Calculated properties

Calculations on SrGe3S4 (Pm) with HSE06+SOC yield an intrinsic electron or hole concentration at 600 K of 5.4e+14 per cm³ and an intrinsic electron or hole concentration at 900 K of 4.5e+16 per cm³. With DFT-HSE06, we obtain for HoIrSi3 (I4mm, tetragonal) an intrinsic electron or hole concentration at 300 K of 3.5e+21 per cm³, an intrinsic electron or hole concentration at 600 K of 3.5e+21 per cm³ and an intrinsic electron or hole concentration at 900 K of 3.5e+21 per cm³. Calculations on TmMgGa (P-62m) with DFT-HSE06 yield an intrinsic electron or hole concentration at 300 K of 3.2e+20 per cm³, an intrinsic electron or hole concentration at 600 K of 3.4e+20 per cm³ and an intrinsic electron or hole concentration at 900 K of 4e+20 per cm³. With HSE06+SOC, we obtain for Zr2FePdSb2 (I-42d, tetragonal) an intrinsic electron or hole concentration at 600 K of 4.8e+15 per cm³ and an intrinsic electron or hole concentration at 900 K of 3.7e+17 per cm³. Calculations on BaPd2Se4 (P21/m) with r2SCAN+SOC (remark: The undoped crystal's own electrons and holes change the coefficient by 10 μV/K or more up to 10¹⁸ per cm³ at 600 K and up to 10¹⁹ at 900 K, and the second set's often at heavier doping and lower temperature too. Those values, of which some even have their sign reversed, hang on the gap, and on giving electrons and holes the same relaxation time. r2SCAN usually makes a gap too narrow. HSE06 gives these bands a gap of 1.09 eV) yield an intrinsic electron or hole concentration at 600 K of 2e+17 per cm³ and an intrinsic electron or hole concentration at 900 K of 3.4e+18 per cm³. Calculations on Sr5Bi3F (I4/mcm) with r2SCAN+SOC (remark: The undoped crystal's own electrons and holes change the coefficient by 10 μV/K or more up to 10¹⁸ per cm³ at 300 K, up to 10¹⁹ at 600 K and up to 10¹⁹ at 900 K, and the second set's often at heavier doping and lower temperature too. Those values hang on the gap, and on giving electrons and holes the same relaxation time. r2SCAN usually makes a gap too narrow. HSE06 gives these bands a gap of 0.01 eV) yield an intrinsic electron or hole concentration at 300 K of 2.3e+17 per cm³, an intrinsic electron or hole concentration at 600 K of 2.4e+18 per cm³ and an intrinsic electron or hole concentration at 900 K of 1e+19 per cm³. With r2SCAN+SOC, we obtain for Sr2Sb2O2Se3 (C2/m, monoclinic) (remark: The undoped crystal's own electrons and holes change the coefficient by 10 μV/K or more up to 10¹⁸ per cm³ at 900 K, and the second set's often at heavier doping and lower temperature too. Those values hang on the gap, and on giving electrons and holes the same relaxation time. r2SCAN usually makes a gap too narrow. HSE06 gives these bands a gap of 1.12 eV) an intrinsic electron or hole concentration at 600 K of 8.5e+15 per cm³ and an intrinsic electron or hole concentration at 900 K of 3.3e+17 per cm³. With r2SCAN+SOC, we obtain for ordered ZnTe0.8Se0.2 (P3m1, trigonal) (remark: The undoped crystal's own electrons and holes change the coefficient by 10 μV/K or more up to 10¹⁸ per cm³ at 900 K, and the second set's often at heavier doping and lower temperature too. Those values hang on the gap, and on giving electrons and holes the same relaxation time. r2SCAN usually makes a gap too narrow. HSE06 gives these bands a gap of 1.22 eV) an intrinsic electron or hole concentration at 600 K of 5.7e+15 per cm³ and an intrinsic electron or hole concentration at 900 K of 1.4e+17 per cm³. With r2SCAN+SOC, we obtain for Li2NbO3 (C2/m) (remark: The undoped crystal's own electrons and holes change the coefficient by 10 μV/K or more up to 10¹⁸ per cm³ at 600 K and up to 10¹⁹ at 900 K, and the second set's often at heavier doping and lower temperature too. Those values hang on the gap, and on giving electrons and holes the same relaxation time. r2SCAN usually makes a gap too narrow. HSE06 gives these bands a gap of 1.64 eV) an intrinsic electron or hole concentration at 600 K of 2.5e+17 per cm³ and an intrinsic electron or hole concentration at 900 K of 6.1e+18 per cm³. Calculations on BaYAgTe3 (Cmcm) with r2SCAN+SOC (remark: The undoped crystal's own electrons and holes change the coefficient by 10 μV/K or more up to 10¹⁸ per cm³ at 900 K, and the second set's often at heavier doping and lower temperature too. Those values hang on the gap, and on giving electrons and holes the same relaxation time. r2SCAN usually makes a gap too narrow. HSE06 gives these bands a gap of 1.09 eV) yield an intrinsic electron or hole concentration at 600 K of 1.1e+16 per cm³ and an intrinsic electron or hole concentration at 900 K of 3.2e+17 per cm³. Calculations on Ba2SrTe3 (P-3m1, trigonal) with r2SCAN+SOC yield an intrinsic electron or hole concentration at 900 K of 2e+15 per cm³. With r2SCAN+SOC, we obtain for zinc monoarsenide (Pbca, orthorhombic) (remark: The undoped crystal's own electrons and holes change the coefficient by 10 μV/K or more up to 10¹⁸ per cm³ at 600 K and up to 10¹⁹ at 900 K, and the second set's often at heavier doping and lower temperature too. Those values hang on the gap, and on giving electrons and holes the same relaxation time. r2SCAN usually makes a gap too narrow. HSE06 gives these bands a gap of 0.90 eV) an intrinsic electron or hole concentration at 300 K of 9.4e+13 per cm³, an intrinsic electron or hole concentration at 600 K of 1.1e+17 per cm³ and an intrinsic electron or hole concentration at 900 K of 1.6e+18 per cm³. With r2SCAN+SOC, we obtain for La2Pd2O5 (P42/m, tetragonal) (remark: The undoped crystal's own electrons and holes change the coefficient by 10 μV/K or more up to 10¹⁸ per cm³ at 900 K, and the second set's often at heavier doping and lower temperature too. Those values hang on the gap, and on giving electrons and holes the same relaxation time. r2SCAN usually makes a gap too narrow. HSE06 gives these bands a gap of 2.84 eV; The holes are so heavy that they may hop rather than move in bands, which the calculation assumes) an intrinsic electron or hole concentration at 900 K of 9e+16 per cm³. With HSE06+SOC, we obtain for Ca3Te2S (P-3m1, trigonal) an intrinsic electron or hole concentration at 900 K of 4.6e+14 per cm³. With r2SCAN+SOC, we obtain for BaNiO3-type barium titanium trisulfide (remark: The undoped crystal's own electrons and holes change the coefficient by 10 μV/K or more up to 10²⁰ per cm³ at 300 K, up to 10²⁰ at 600 K and up to 10²¹ at 900 K, and the second set's often at heavier doping and lower temperature too. Those values, of which some even have their sign reversed, hang on the overlap, and on giving electrons and holes the same relaxation time. r2SCAN can close a real gap. HSE06 gives these bands a gap of 0.17 eV) an intrinsic electron or hole concentration at 300 K of 3.4e+19 per cm³, an intrinsic electron or hole concentration at 600 K of 8.9e+19 per cm³ and an intrinsic electron or hole concentration at 900 K of 1.8e+20 per cm³. With r2SCAN+SOC, we obtain for bulk Janus 3R-molybdenum sulfoselenide (remark: The undoped crystal's own electrons and holes change the coefficient by 10 μV/K or more up to 10¹⁸ per cm³ at 900 K, and the second set's often at heavier doping and lower temperature too. Those values hang on the gap, and on giving electrons and holes the same relaxation time. r2SCAN usually makes a gap too narrow. HSE06 gives these bands a gap of 1.34 eV) an intrinsic electron or hole concentration at 600 K of 1.4e+16 per cm³ and an intrinsic electron or hole concentration at 900 K of 6e+17 per cm³. Calculations on Sr5Sn3 (I4/mcm, tetragonal) with HSE06+SOC yield an intrinsic electron or hole concentration at 300 K of 4e+19 per cm³, an intrinsic electron or hole concentration at 600 K of 1.1e+20 per cm³ and an intrinsic electron or hole concentration at 900 K of 2.1e+20 per cm³. Calculations on Cu3PSe4 (Pmn21) with r2SCAN+SOC (remark: The undoped crystal's own electrons and holes change the coefficient by 10 μV/K or more up to 10¹⁹ per cm³ at 600 K and up to 10²⁰ at 900 K, and the second set's often at heavier doping and lower temperature too. Those values, of which some even have their sign reversed, hang on the gap, and on giving electrons and holes the same relaxation time. r2SCAN usually makes a gap too narrow. HSE06 gives these bands a gap of 1.02 eV) yield an intrinsic electron or hole concentration at 300 K of 8.4e+15 per cm³, an intrinsic electron or hole concentration at 600 K of 1.2e+18 per cm³ and an intrinsic electron or hole concentration at 900 K of 1.1e+19 per cm³. Calculations on Cs2SiAs2 (Ibam, orthorhombic) with r2SCAN+SOC yield an intrinsic electron or hole concentration at 900 K of 3.4e+16 per cm³. Calculations on Cu4SnP10 (R3m) with HSE06+SOC yield an intrinsic electron or hole concentration at 600 K of 1.2e+15 per cm³ and an intrinsic electron or hole concentration at 900 K of 1e+17 per cm³. Calculations on Na2AgSb (Cmcm, orthorhombic) with r2SCAN+SOC (remark: The undoped crystal's own electrons and holes change the coefficient by 10 μV/K or more up to 10¹⁸ per cm³ at 900 K, and the second set's often at heavier doping and lower temperature too. Those values hang on the gap, and on giving electrons and holes the same relaxation time. r2SCAN usually makes a gap too narrow. HSE06 gives these bands a gap of 0.99 eV) yield an intrinsic electron or hole concentration at 600 K of 1.5e+16 per cm³ and an intrinsic electron or hole concentration at 900 K of 5.4e+17 per cm³. With HSE06+SOC, we obtain for Ta3Ga2 (P4/mbm) an intrinsic electron or hole concentration at 300 K of 6.4e+21 per cm³, an intrinsic electron or hole concentration at 600 K of 6.4e+21 per cm³ and an intrinsic electron or hole concentration at 900 K of 6.4e+21 per cm³. Calculations on LaOSe (Cmce) with r2SCAN+SOC (remark: The undoped crystal's own electrons and holes change the coefficient by 10 μV/K or more up to 10¹⁹ per cm³ at 900 K, and the second set's often at heavier doping and lower temperature too. Those values hang on the gap, and on giving electrons and holes the same relaxation time. r2SCAN usually makes a gap too narrow. HSE06 gives these bands a gap of 1.38 eV) yield an intrinsic electron or hole concentration at 600 K of 4.1e+16 per cm³ and an intrinsic electron or hole concentration at 900 K of 1.3e+18 per cm³. Calculations on BaPtAs (P213) with r2SCAN+SOC (remark: The undoped crystal's own electrons and holes change the coefficient by 10 μV/K or more up to 10²¹ per cm³ at 300 K, up to 10²¹ at 600 K and up to 10²¹ at 900 K, and the second set's often at heavier doping and lower temperature too. Those values, of which some even have their sign reversed, hang on the overlap, and on giving electrons and holes the same relaxation time. r2SCAN can close a real gap. HSE06 gives these bands no gap) yield an intrinsic electron or hole concentration at 300 K of 3.8e+20 per cm³, an intrinsic electron or hole concentration at 600 K of 5.4e+20 per cm³ and an intrinsic electron or hole concentration at 900 K of 7.8e+20 per cm³.